Computed values

| Formula | Symmetry | Case | Theory | Remark | E − E(FM start) [meV per Cr atom] |
|---|---|---|---|---|---|
| CrN$_{2}$Ta | P4/mmm | treated as non-magnetic | TPSS | doubtful: it includes the strain energy of another functional's geometry | 554.6 |